transition-state theory on rev-vdW-DF2//r2SCAN+rVV10 (no better than guessing on published processes) gives the initial uptake of bis(ethylcyclopentadienyl)ruthenium after the inhibitor 3-hexyne (100 Pa; a layer with a one-molecule gap in each cell wherever it stays) on bare (100)-oriented TiN relative to amorphous Si3N4 with surface group densities of 4.3 nm⁻² for NH2 and 4.3 nm⁻² for NH (precursor partial pressure 10 Pa) (remark: this method missed its lab check on sticking probabilities; first steps on ideal surfaces, not a film's selectivity; one patch of a glass that a learned potential made; the limits are for a further step that takes 1 s or no time; the slab has a lower form; this approach missed its lab check on selectivity; uptake on Si3N4 is rough; uptake on TiN(100) is rough) a lower-bound log₁₀ uptake-rate ratio, TiN(100)/Si3N4, at 150 °C of 14.8, a lower-bound log₁₀ uptake-rate ratio, TiN(100)/Si3N4, at 250 °C of 12.1, an upper limit of log10 of the uptake rate on TiN(100) over that on Si3N4 at 150 °C of 18.7 and an upper limit of log10 of the uptake rate on TiN(100) over that on Si3N4 at 250 °C of 15.2.